| formula | case | functional | remark | atoms-in-molecules (AIM) charge on O in the ground state [e] | final-state partial charge on O from Bader analysis, including the charge of the core hole [e] |
|---|---|---|---|---|---|
| (001)-oriented monoclinic ZrO₂ after surface hydroxylation (7.5 × 10¹⁴ OH/cm² in bridging sites) | surface O atom (bonded to 2 Zr, and to Al of the adsorbate; 0.2 Å below the adsorbate-free surface's top heavy atom) beside the adsorbed product of the step O-H* + AlCl3 → O-AlCl2* + HCl, coverage 0.93 per nm² | r2SCAN on r2SCAN+rVV10 geometries | the product may have lower forms | -1.42 | -0.85 |